Calculated properties

The reaction O-H* + Ru(tmm)(CO)3 → O-Ru(CO)3(tmm·H)* (Ru(tmm)(CO)3 = tricarbonyl(trimethylenemethane)ruthenium) at a full inhibitor layer of pivalic acid (bound by tBuCOOH + OH* → C5H9O2* + H2O; 2.8 per nm²) on amorphous SiO2 with 4.1 OH per 100 Å² of surface (1.45 nm² cell, gas at 10 Pa) was studied in transition-state theory on ωB97M-V//r2SCAN+rVV10 (remark: not checked against measurements; one patch of a glass that a learned potential made; the product can fall back, so it assumes a further step that takes 1 s; the slab has a lower form; with estimated vibrations), where its log10 of the site-normalised net rate (s⁻¹) at 150 °C, parallel reactions not considered equals -21.4, its log10 of the site-normalised net rate (s⁻¹) at 250 °C, parallel reactions not considered equals -17.8 and its log10 of the site-normalised net rate (s⁻¹) at 350 °C, parallel reactions not considered equals -16.7. Within scalar-relativistic Hartree-Fock, the phosphorus–xenon neutral-atom pair in isolation (lowest electronic state found, relative to the separate atoms) (remark: not checked against measurements) is found to have an interatomic potential energy U(r) at r = 3.25 Å of 0.376 eV, an interatomic potential energy U(r) at r = 3.5 Å of 0.193 eV and an interatomic potential energy U(r) at r = 3.75 Å of 0.098 eV.